Simulation summary

A neutral Al-on-As antisite (Al_As) (site 5 of 5) in GaAl5PAs5 in Pmm2 (24-atom cell) was studied in PBEsol+D3(BJ) (remark: doubtful: the moment doesn't fit the electron count, so bands are partly filled on this k-mesh), where its cell spin magnetic moment equals 0.993 μB and its largest atomic spin magnetic moment equals 0.085 μB.

Within BEEF-vdW, Cl at the Se position (Cl_Se) in TaMo3S7Se in P3m1 (1 in 4) (remark: doubtful: it includes the strain energy of another functional's geometry) is found to have an energy of substitution of 0.6 eV.

the LaCoBC(100) surface in P4/nmm (9.3 Å film) was studied in HSE06 hybrid DFT, where its calculated Eg equals 0.0 eV.

Mg2CdZn2Se5 in R3m was studied in SevenNet-0 (machine-learned potential), where its Voigt–Reuss–Hill shear modulus equals 16.03 GPa, its Young's modulus (Voigt–Reuss–Hill average) equals 43.32 GPa, its stiffness matrix element C11 equals 74.26 GPa, its stiffness matrix element C12 equals 36.77 GPa, its stiffness matrix element C13 equals 31.53 GPa and its stiffness matrix element C33 equals 87.95 GPa.

Within HSE06 hybrid DFT, a freestanding sheet of niobium molybdenum selenide (NbMoSe4) is found to have a DOS near EF (about ±0.4 eV) of 0.366 states/eV per atom.

Within r²SCAN+rVV10+SOC, Cd at the Ga position (Cd_Ga) (site 2 of 5) in Y2PdGa7 intermetallic in P-4m2 (1 in 28) is found to have a DOS near EF (about ±0.4 eV) of 0.274 states/eV per atom.

GeC in P63/mmc was studied in r²SCAN+rVV10, where its cell parameter a equals 3.214 angstrom and its lattice constant c equals 7.196 angstrom.

BeCd3Te2Se2 in Cmm2 was studied in DFT (PBEsol), where its average volume per atom equals 28 Å3/atom.

Within vdW-DF2, Cd at the Ag position (Cd_Ag) in γ-CuTi-type TiAg (1 in 16) is found to have an energy of substitution of 0.1 eV.

In3Ga3P2Sb2As2 in C2 was studied in MACE-MPA-0+D3(BJ) (machine-learned potential), where its Voigt–Reuss–Hill shear modulus equals 25.79 GPa, its Young's modulus (Voigt–Reuss–Hill average) equals 67.78 GPa, its max. Γ phonon freq. (computed cell) equals 318.6 cm-1, its ΔE_mix vs. C222 In3Ga3P2Sb4 and C222 In3Ga3P2As4 equals 5.923 meV atom⁻¹, its νH equals 0.314 and its hardness (Vickers, empirical estimate) equals 3.894 GPa.

The (100) surface of VNbO4 in Cmm2 (13.1 Å film) was studied in DFT (PBEsol), where its workfunction equals 4.6 eV.

Within r2SCAN meta-GGA, K2TiBr4I2 in C2/m is found to have a cell parameter a of 13.26 angstrom, a b of 7.465 angstrom and a lattice constant c of 7.649 angstrom.

IrCuZn6 intermetallic in Pmm2 was studied in r2SCAN meta-GGA, where its cell parameter a equals 4.267 angstrom, its b equals 5.296 angstrom and its lattice constant c equals 4.760 angstrom.

the Ag2SiSe3(010) surface in Cmc21 (10.8 Å film) was studied in DFT (PBEsol), where its γ_surf equals 0.2 J m-2.

Within r²SCAN+rVV10, Cu at the Ni position (Cu_Ni) (site 2 of 3) in yttrium nickel zinc germanide (Y2Ni4ZnGe3) in C222 (1 in 12) is found to have a DOS near EF (about ±0.4 eV) of 0.598 states/eV per atom.

scandium lithium silver selenide (Sc4Li3AgSe8) in I-4 was studied in PET-OMat-S (machine-learned potential), where its average volume per atom equals 21 Å3/atom.